We ran RPBE//r2SCAN+rVV10 on the ligand transfer F* + Si(CH3)4 → CH3* + SiF(CH3)3, which hands CH3 to a top Pb atom (originally bonded to 7 F) on PbF₂ (β polymorph), (111) surface (periodic surface cell, 1.35 nm² in area) (remark: not checked against measurements) and found that its pre-reaction adsorption energy, negative for a bound state is 0.48 eV and its overall reaction energy for the lowest-energy surface structure found, separated reactants to separated products is 2.48 eV.
When the reaction O-Si(SiCl3)Cl2* + H2O → O-Si(SiCl3)Cl(OH)* + HCl (co-reactant's ligand exchange; following O-H* + Si2Cl6 → O-Si(SiCl3)Cl2* + HCl; the grafted Si is bonded to one O and two OH of the surface; SiCl3 = trichlorosilyl) on hydroxylated α-phase Al₂O₃(0001) at 15.3 bridging OH per nm² (simulation box cross-sectional area: 1.37 nm2) is calculated with r2SCAN+rVV10 (remark: not checked against measurements), the adsorption energy prior to reaction (negative values indicate binding) is -0.79 eV, the reaction energy from separated reactants to separated products is -0.09 eV, the ΔE_rxn (separated reactants → separated products, best site found) is -0.21 eV, the reaction energy from isolated reactants to adsorbed products (before desorption) is -0.53 eV and the gaseous product desorption energy is 0.44 eV.
When the reaction O-Ti(OtBu)3* + H2O → O-Ti(OH)(OtBu)2* + tBuOH (co-reactant's ligand exchange; following O-H* + Ti(OtBu)4 → O-Ti(OtBu)3* + tBuOH; the grafted Ti is bonded to one O and one OH of the surface) on anatase TiO₂(001) with a terminal hydroxyl coverage of 4.7 OH/nm² (slab model with a 1.28 nm² lateral cell) is calculated with ωB97M-V//r2SCAN+rVV10 (remark: not checked against measurements), the adsorption energy prior to reaction, negative for binding is -0.60 eV, the reaction energy from separated reactants to separated products is 0.47 eV, the reaction energy ΔE, separated reactants → separated products, at the most favorable site found is 0.05 eV, the reaction energy from separated reactants to adsorbed products, before desorption is -0.21 eV and the product desorption energy is 0.69 eV.
When the reaction Si(OEt)4 → Si(OEt)3* + OEt* (dissociative adsorption) on bare Si(100)-p(2×2) with asymmetric dimers (simulation box cross-sectional area: 1.18 nm2) is calculated with HSE06-D3(BJ)//r2SCAN+rVV10 (remark: not checked against measurements), the adsorption energy prior to reaction (negative values indicate binding) is -1.82 eV, the energy change on forming the product from the separated reactants is -2.80 eV and the ΔEr (separated reactants → product) at the best site found is -2.94 eV.
When the etch step (*O)2SiF2 + ClF3(g) → (*O)SiF3 + *OClF2 (ClF3 breaking the Si-O back bond; once the site has reacted with 1 HF) on amorphous SiO2 with 4.1 OH per nm² (at the Si that starts bonded to F at 1.57, F at 1.58, O at 1.60 and O at 1.61 Å, whose 1.61 Å bond breaks, 1.45 nm² cell) is calculated with HSE06-D3(BJ)//r2SCAN+rVV10 with a ωB97M-V cluster correction (remark: not checked against measurements; one patch of a glass that a learned potential made; one site of one small amorphous model; the surface is metastable, as it has a lower form), the pre-reaction adsorption energy (negative = favorable) is -0.43 eV and the energy of reaction (infinitely separated reactants to product) is -0.50 eV.
We ran RPBE//r2SCAN+rVV10 on the reaction Ru(dmbd)(CO)3 → Ru(dmbd)(CO)2* + CO (neutral ligand's displacement; dmbd = 2,3-dimethylbutadiene) on hydroxylated monoclinic HfO2(-111), with 2.3 terminal OH and 2.3 bridging OH per nm² (1.31 nm² cell) (remark: not checked against measurements) and found that its adsorption energy prior to reaction, negative for binding is 0.55 eV, its reaction energy from separated reactants to separated products is 1.57 eV, its reaction energy ΔE, separated reactants → separated products, at the most favorable site found is 1.54 eV, its reaction energy from separated reactants to adsorbed products, before desorption is 1.74 eV and its product desorption energy is -0.16 eV.
We ran r2SCAN+rVV10 on the reaction N2H4(g) + Cl* → N2H3* + HCl(g) (exchange with a surface group; the molecule's H atom bonds to the surface group's Cl atom, and the rest of the molecule stays on the surface) at a surface Ga atom on (11-20) surface of GaN, otherwise clean (a neighbouring N is H-terminated, 1.14 nm² supercell) (remark: not checked against measurements) and found that its adsorption energy prior to reaction (negative values indicate binding) is -2.16 eV and its reaction energy from separated reactants to separated products is 0.33 eV.
We ran RPBE//r2SCAN+rVV10 on the ligand transfer F* + NbCl5 → Cl* + NbFCl4, which hands Cl to a top Al atom (originally bonded to 5 F) on five-coordinate site of α-AlF₃(01-12) (periodic surface cell, 1.92 nm² in area) (remark: not checked against measurements) and found that its pre-reaction adsorption energy, negative for a bound state is -0.23 eV.